elementary step N<sub>2</sub>H<sub>4</sub>* → NH<sub>2</sub>NH* + H* over Ru(0001) in the presence of 1.3 adsorbed PhEt molecules per nm², 1.59 nm² cell, PhEt: ethylbenzene / rev-vdW-DF2 (remark: this method missed its lab check on clean surfaces' barriers; the clean surface's cell may differ in width) / energy of the transition state less that on the clean surface, both relative to the gas 0.38 eV